Task: estimate the r2SCAN result for w-AlN:Sc with Sc at 45.8% of cation sites (zero stress, one Al26Sc22N48 special quasirandom structure (SQS), single-domain).
Answer: e31 -0.79 C/m2, e15 -0.17 C/m2 and thin-film piezoelectric stress constant e31,f (clamped) -3.66 C/m2

Q: What does LDA give for ZrO2 (polar orthorhombic, No. 29) doped with Sr and Mo on 6.25% and 6.25% of the cation sites respectively (zero external stress, one Zr28Sr2Mo2O64 SQS supercell, one domain, index 1 for the long axis and 3 for the polar axis, pointing along P relative to fluorite) (remark: not checked against measurements)?
A: The e31 is -1.75 C/m2, the e32 is -1.92 C/m2, the e15 is -0.18 C/m2 and the e24 is 0.94 C/m2.

Task: estimate the r2SCAN result for wurtzite AlN with Mg on 25% of the cation sites and Ta on 12.5% of the cation sites ((0001) film at +3% biaxial strain, one quasi-random Al30Mg12Ta6N48 cell, single domain) (remark: not checked against measurements).
Answer: e31 -0.39 C/m2, e15 -0.05 C/m2 and thin-film piezoelectric stress constant e31,f (clamped) -2.91 C/m2

Task: estimate the LDA result for polar orthorhombic (Pca21) HfO2 with In on 18.8% of the cation sites and compensating vacancies on 4.69% of the O sites (stress-free, one quasi-random Hf26In6O61 cell, single domain, axis 1 the long one and 3 along the polarization as counted from fluorite) (remark: not checked against measurements; the polar phase is strongly distorted).
Answer: e31 1.05 C/m2, e32 -0.04 C/m2, e15 0.30 C/m2 and e24 0.94 C/m2

Task: estimate the PBEsol result for polar Pca2₁ ZrO2 containing Al on 6.25% of cation sites together with compensating O-site vacancies on 1.56% of O sites ((001) film, -3% biaxial strain, Zr30Al2O63 SQS cell, single domain, axis 1 = long axis, axis 3 ∥ P (fluorite reference)) (remark: not checked against measurements).
Answer: e31 0.12 C/m2, e32 -1.78 C/m2, e15 0.11 C/m2 and e24 1.14 C/m2

Task: estimate the PBEsol result for polar o-Hf0.5Zr0.5O2 with 6.25% of the cations replaced by Ce ((001) film, -3% biaxial strain, Hf15Zr15Ce2O64 SQS cell, single domain, axis 1 = long axis, axis 3 ∥ P (fluorite reference)) (remark: not checked against measurements).
Answer: e31 -0.53 C/m2, e32 -1.74 C/m2, e15 0.09 C/m2 and e24 0.94 C/m2

Q: What does r²SCAN+rVV10 give for polar orthorhombic (space group No. 29) Hf0.5Zr0.5O2 co-substituted with Gd (6.25% of cation sites) and Sc (6.25% of cation sites) plus compensating O-site vacancies (3.12% of O sites) (zero external stress, one Hf14Zr14Gd2Sc2O62 SQS supercell, one domain, index 1 for the long axis and 3 for the polar axis, pointing along P relative to fluorite) (remark: not checked against measurements; the polar phase is strongly distorted)?
A: The e31 is 0.78 C/m2, the e32 is -0.48 C/m2, the e15 is 0.33 C/m2 and the e24 is 0.97 C/m2.

Q: What does r2SCAN give for polar Pca2₁ Hf0.5Zr0.5O2 containing Sc on 12.5% of cation sites together with compensating O-site vacancies on 3.12% of O sites ((001) film, -2% biaxial strain, Hf14Zr14Sc4O62 SQS cell, single domain, axis 1 = long axis, axis 3 ∥ P (fluorite reference)) (remark: not checked against measurements; the polar phase is strongly distorted)?
A: The e31 is 2.04 C/m2, the e32 is -1.48 C/m2, the e15 is 0.48 C/m2 and the e24 is 1.11 C/m2.

Q: What does r²SCAN+rVV10 give for polar Pca2₁ Hf0.5Zr0.5O2 containing Dy on 18.8% of cation sites together with compensating O-site vacancies on 4.69% of O sites (zero external stress, one Hf13Zr13Dy6O61 SQS supercell, one domain, index 1 for the long axis and 3 for the polar axis, pointing along P relative to fluorite) (remark: not checked against measurements; the polar phase is strongly distorted; a more distorted form of the stress-free polar phase is lower)?
A: The e31 is 0.74 C/m2, the e32 is -0.32 C/m2, the e15 is 0.17 C/m2 and the e24 is 0.44 C/m2.

Q: What does r²SCAN+rVV10 give for polar Pca2₁ ZrO2 containing Gd on 6.25% of cation sites together with compensating O-site vacancies on 1.56% of O sites ((001) film, -3% biaxial strain, Zr30Gd2O63 SQS cell, single domain, axis 1 = long axis, axis 3 ∥ P (fluorite reference)) (remark: not checked against measurements)?
A: The e31 is 1.12 C/m2, the e32 is -2.16 C/m2, the e15 is 0.29 C/m2 and the e24 is 1.22 C/m2.

Task: estimate the LDA result for polar Pca2₁ HfO2 containing Sc on 6.25% of cation sites together with compensating O-site vacancies on 1.56% of O sites ((111) film, +3% biaxial strain, Hf30Sc2O63 SQS cell, single domain, axis 1 = long axis, axis 3 ∥ P (fluorite reference)) (remark: not checked against measurements).
Answer: e31 -2.53 C/m2, e32 -1.82 C/m2, e15 -0.35 C/m2 and e24 0.85 C/m2

Q: What does LDA give for polar orthorhombic (space group No. 29) HfO2 co-substituted with Al (6.25% of cation sites) and Sc (6.25% of cation sites) plus compensating O-site vacancies (3.12% of O sites) (zero external stress, one Hf28Al2Sc2O62 SQS supercell, one domain, index 1 for the long axis and 3 for the polar axis, pointing along P relative to fluorite) (remark: not checked against measurements; the polar phase is strongly distorted)?
A: The e31 is 0.34 C/m2, the e32 is -1.11 C/m2, the e15 is 0.07 C/m2 and the e24 is 1.23 C/m2.

Q: What does PBEsol give for polar o-HfO2 with 12.5% of the cations replaced by Te (zero external stress, one Hf28Te4O64 SQS supercell, one domain, index 1 for the long axis and 3 for the polar axis, pointing along P relative to fluorite) (remark: not checked against measurements)?
A: The e31 is -1.58 C/m2, the e32 is -1.17 C/m2, the e15 is -0.38 C/m2 and the e24 is 0.56 C/m2.

Q: What does HSE06 give for polar orthorhombic (Pca21) ZrO2 with La on 12.5% of the cation sites, Ti on 6.25% of the cation sites and compensating vacancies on 3.12% of the O sites (stress-free, one quasi-random Zr26La4Ti2O62 cell, single domain, axis 1 the long one and 3 along the polarization as counted from fluorite) (remark: not checked against measurements; the polar phase is strongly distorted)?
A: The e31 is 0.75 C/m2, the e32 is -0.53 C/m2, the e15 is 0.36 C/m2 and the e24 is 1.75 C/m2.

Q: What does PBEsol give for wurtzite AlN with La on 33.3% of the cation sites ((0001) film at -3% biaxial strain, one quasi-random Al32La16N48 cell, single domain) (remark: not checked against measurements)?
A: The e31 is -0.98 C/m2, the e15 is -0.92 C/m2 and the thin-film piezoelectric stress constant e31,f (clamped) is -1.23 C/m2.

Task: estimate the LDA result for polar orthorhombic (Pca21) HfO2 with Y on 12.5% of the cation sites and compensating vacancies on 3.12% of the O sites, with the dopants clustered on neighbouring sites (stress-free, Hf28Y4O62 cell, single domain, axis 1 the long one and 3 along the polarization as counted from fluorite) (remark: not checked against measurements).
Answer: e31 -0.04 C/m2, e32 -0.81 C/m2, e15 0.30 C/m2 and e24 0.81 C/m2

Q: What does r²SCAN+rVV10 give for polar Pca2₁ HfO2 containing Y on 6.25% of cation sites together with compensating O-site vacancies on 1.56% of O sites ((001) film, -3% biaxial strain, Hf30Y2O63 SQS cell, single domain, axis 1 = long axis, axis 3 ∥ P (fluorite reference)) (remark: not checked against measurements)?
A: The e31 is -0.47 C/m2, the e32 is -1.61 C/m2, the e15 is 0.08 C/m2 and the e24 is 0.81 C/m2.

Q: What does r²SCAN+rVV10 give for wurtzite GaN with hafnium substituted on 18.8% of cation sites and a compensating cation-vacancy concentration of 6.25% of cation sites (zero stress, one Ga36Hf9N48 special quasirandom structure (SQS), single-domain) (remark: not checked against measurements)?
A: The e31 is -0.42 C/m2, the e15 is -0.28 C/m2 and the thin-film piezoelectric stress constant e31,f (clamped) is -0.99 C/m2.

Task: estimate the r²SCAN+rVV10 result for polar Pca2₁ Hf0.5Zr0.5O2 containing Gd on 6.25% of cation sites together with compensating O-site vacancies on 1.56% of O sites ((001) film, -3% biaxial strain, Hf15Zr15Gd2O63 SQS cell, single domain, axis 1 = long axis, axis 3 ∥ P (fluorite reference)) (remark: not checked against measurements).
Answer: e31 -0.53 C/m2, e32 -2.10 C/m2, e15 0.08 C/m2 and e24 0.85 C/m2

Task: estimate the LDA result for wurtzite GaN with Ca on 25% of the cation sites and Ta on 12.5% of the cation sites (stress-free, one quasi-random Ga30Ca12Ta6N48 cell, single domain) (remark: not checked against measurements).
Answer: e31 -0.75 C/m2, e15 -0.45 C/m2 and thin-film piezoelectric stress constant e31,f (clamped) -1.06 C/m2

Task: estimate the HSE06 result for GaN (wurtzite), Ca content 33.3% and Ta content 16.7% of cation sites (zero stress, one Ga24Ca16Ta8N48 special quasirandom structure (SQS), single-domain) (remark: not checked against measurements).
Answer: e31 -0.41 C/m2, e15 -0.19 C/m2 and thin-film piezoelectric stress constant e31,f (clamped) -0.29 C/m2

Q: What does PBEsol give for w-GaN:B with B at 16.7% of cation sites ((0001) thin film under -1% biaxial strain, one quasirandom Ga40B8N48 supercell, monodomain state) (remark: not checked against measurements)?
A: The e31 is -0.53 C/m2, the e15 is -0.31 C/m2 and the thin-film piezoelectric stress constant e31,f (clamped) is -0.49 C/m2.

Task: estimate the r2SCAN result for anion-doped polar o-ZrO2 with 3.12% of the anion sites occupied by N and 1.56% of the O sites vacant as charge compensation ((001) film, biaxial misfit strain -2%, Zr32O61N2 computational cell, one domain, axis 1 longest, P defined relative to fluorite and pointing along axis 3) (remark: not checked against measurements).
Answer: e31 -0.69 C/m2, e32 -1.72 C/m2, e15 -0.02 C/m2 and e24 0.83 C/m2

Q: What does LDA give for polar o-HfO2 with 6.25% of the cations replaced by Si ((001) film, -3% biaxial strain, Hf30Si2O64 SQS cell, single domain, axis 1 = long axis, axis 3 ∥ P (fluorite reference)) (remark: not checked against measurements)?
A: The e31 is -0.57 C/m2, the e32 is -1.56 C/m2, the e15 is 0.07 C/m2 and the e24 is 0.88 C/m2.